Crystal & System & Functional & Remark & Result \\
\hline
the reaction AlH3Cl* → AlH3* + Cl* on Al/Ir-terminated IrAl(110) & - & r2SCAN+rVV10//rev-vdW-DF2 & the same calculation in rev-vdW-DF2 missed its lab check; a bond is so stretched that an adsorbate may be little more than its pieces & reaction barrier measured from the adsorbed reactant 0.72 eV \\
Ru–F bond scission in RuF* to give Ru* and F* on Si-modified Ru(0001) (15.7 Si adatoms per nm²) & in-plane cell area 1.02 nm² & r2SCAN+rVV10//rev-vdW-DF2 & the same calculation in rev-vdW-DF2 missed its lab check on clean surfaces' barriers; the barrier may be too high, as the path starts above the reactants' lowest state; the saddle has no imaginary mode on a rigid slab; the layer is metastable; an earlier saddle may be higher & reaction barrier measured from the adsorbed reactant 0.52 eV; activation energy of the reverse reaction from the separately adsorbed products 0.76 eV; transition-state energy relative to that on the clean surface, both referenced to the gas phase -1.85 eV \\
surface reaction CHCC_ads → CH_ads + C2_ads on Al3Ta(110), Al termination & - & optB88-vdW//rev-vdW-DF2 & the same calculation in rev-vdW-DF2 missed its lab check & reaction barrier measured from the adsorbed reactant 1.98 eV \\
dissociation step SiH(a) → H(a) + Si(a) on Ni2Si(100) (δ phase, Ni termination, b < a < c) & - & r2SCAN+rVV10//rev-vdW-DF2 & the same calculation in rev-vdW-DF2 missed its lab check & reaction barrier measured from the adsorbed reactant 0.29 eV \\
the reaction Ti(HI)NI* → TiNI* + HI* on N/Ti-terminated TiN(100) & - & RPBE//rev-vdW-DF2 & - & reaction barrier measured from the adsorbed reactant 0.42 eV \\
surface reaction Al(CH3)3Br_ads → Al(CH3)3_ads + Br_ads on Al3Sc(111), Al/Sc termination & - & RPBE//rev-vdW-DF2 & an adsorbate has partly split & reaction barrier measured from the adsorbed reactant 0.11 eV \\
dissociation of Mo(NH)(CO)3* into Mo(NH)(CO)2* and CO* on Mo/N-terminated β-Mo2N(001) & - & RPBE//rev-vdW-DF2 & only an estimate, as no saddle converged & reaction barrier measured from the adsorbed reactant 0.33 eV \\
Cl-transfer step from adsorbed RhCl(PF3) to the Rh(211) surface, RhCl(PF3)* → Rh(PF3)* + Cl* & - & r2SCAN+rVV10//rev-vdW-DF2 & the same calculation in rev-vdW-DF2 missed its lab check; the slab's lower magnetic state isn't used & reaction barrier measured from the adsorbed reactant 0.01 eV \\
dissociation of Al(N(CH3)2)F* into Al(N(CH3)2)* and F* on Al/Rh-terminated RhAl(110) & - & optB88-vdW//rev-vdW-DF2 & the same calculation in rev-vdW-DF2 missed its lab check & reaction barrier measured from the adsorbed reactant 1.11 eV \\
splitting of surface-bound CH2C(C)CH into surface-bound CH2CC and CH on the nitrogen-terminated (10-11) face of the epsilon phase of TaN & - & r2SCAN+rVV10//rev-vdW-DF2 & the same calculation in rev-vdW-DF2 missed its lab check & reaction barrier measured from the adsorbed reactant 1.57 eV \\
reaction Si(CH3)2(N(C(CH3)(NCH3))(CH3))* → Si(CH3)(N(C(CH3)(NCH3))(CH3))* + CH3* on Ir(111) & - & rev-vdW-DF2 & this method missed its lab check; only an estimate, as no saddle converged & reaction barrier measured from the adsorbed reactant 0.44 eV \\
H-transfer step from adsorbed HCOOH to the Mo(111) surface, HCOOH* → COOH* + H* & - & optB88-vdW//rev-vdW-DF2 & the same calculation in rev-vdW-DF2 missed its lab check & reaction barrier measured from the adsorbed reactant 0.45 eV; ETS relative to the gas-phase reactant -1.32 eV \\
the reaction SiHI2* → SiI2* + H* on Si-terminated ZrSi2(021) (axes c < a < b) & - & rev-vdW-DF2 & this method missed its lab check & reaction barrier measured from the adsorbed reactant 0.47 eV \\
CH2_ads → CH_ads + H_ads on silicon-terminated tetragonal WSi2(112) & - & optB88-vdW//rev-vdW-DF2 & the same calculation in rev-vdW-DF2 missed its lab check; the surface itself rearranges & reaction barrier measured from the adsorbed reactant 0.77 eV \\
elementary step Al(N(CH3)2)2(C5H5)* → Al(N(CH3)2)2* + C5H5* over NiAl(110) with mixed Al/Ni termination & - & optB88-vdW//rev-vdW-DF2 & the same calculation in rev-vdW-DF2 missed its lab check & reaction barrier measured from the adsorbed reactant 0.84 eV; ETS relative to the gas-phase reactant -1.77 eV \\
cleavage of nitrogen from surface-bound CH2N, with CH2 and N both staying adsorbed, on NiSi2(111) terminated by silicon & - & RPBE//rev-vdW-DF2 & - & reaction barrier measured from the adsorbed reactant 1.85 eV \\